DFT results

Crystal  Space group  Theory  Enthalpy of formation [eV/atom]
AlCoFe$_{6}$  P4/mmm  r2SCAN  -0.1
BaHgS$_{2}$  Pa$\bar{3}$  r2SCAN+rVV10  -1.4